Calculated properties

When the V(Tb) defect in M-TbTaO4 (growth conditions giving the lowest defect formation energy) is calculated with r2SCAN with HSE06 band edges, the formation energy with Fermi level in mid gap is 1.94 eV.